HgHCl (P4/nmm, no. 129) / HSE06 / calculated least direct gap: 5.31 eV